Computed values

interstitial hydrogen in low-density amorphous InGaZnO4 (5.24 g/cm³), mean of 6 sites, metal coordination of the hydroxyl O: 2 In + 1 Zn; HSE06 (remark: a learned potential made the glass; not checked against measurements); Em,min for one proton hop to another O, q = +1: 0.82 eV